Within DFT-HSE06, hexagonal AlNiTh (P-62m) (remark: doubtful: it includes the strain energy of another functional's geometry) is found to have a formation energy of -0.65 eV per atom.

Within PET-OMat-S (machine-learned potential), neutral antisite titanium on the germanium sublattice in hexagonal GePdTi (P-6m2) (36-atom simulation cell, with respect to the elemental phases) is found to have an E$_{f}$ of 1.56 eV.

monoclinic B$_{8}$Co$_{4}$FeV (C2/m) was studied in PET-OMat-S (machine-learned potential), where its Voigt–Reuss–Hill shear modulus equals 143.3 GPa, its modulus of elasticity (Hill average) equals 368.2 GPa, its ω$_{max}$(Γ) of the simulation cell equals 880.2 1/cm, its ΔH$_{mix}$ relative to FeCo$_{2}$B$_{4}$ (Immm) and VCo$_{2}$B$_{4}$ (Immm) equals 10.95 meV/atom, its ν (Hill average) equals 0.285 and its longitudinal acoustic velocity (polycrystalline average) equals 8.511 km s⁻¹.

Within DFT-PBEsol, orthorhombic CaCu$_{2}$Ni$_{3}$ (Cmmm) is found to have a volume per atom of 13.6 Å³/atom.

monoclinic MoS$_{3}$Se$_{7}$Ta$_{4}$ (Cm) was studied in r2SCAN+SOC, where its density of electronic states g(E) within roughly 0.4 eV on either side of the Fermi level equals 0.500 states/eV per atom.

Within PET-OMat-S (machine-learned potential), the (110) facet of tetragonal CuHfPdTi (P4mm) (6.8 Å thin film) is found to have a γ$_{surf}$ of 1.66 J m⁻².

Within DFT-HSE06, the (11-20) facet of rhombohedral zinc metasilicate (R3m) (11.0 Å thin film) is found to have a computed band gap of 4.55 eV.

tetragonal Ag$_{2}$MgS$_{4}$Ti (I-4) was studied in DFT-HSE06, where its formation energy equals -0.98 eV per atom.